First-principles data

polar orthorhombic HfO2 (No. 29), F_O–Si_Hf center, net charge 0, electron spin 1/2, host O site with 3 bonds to Hf averaging 2.10 Å, symmetry close to C1 by PBEsol on HSE06 geometries (remark: this charge is never the stable one; the electron may be partly the host's own) -> total spin population on the F atoms 0.04 electrons, total spin population on the Hf atoms 0.07 electrons, total spin population on the O atoms 0.33 electrons, total spin population on the Si atoms 0.56 electrons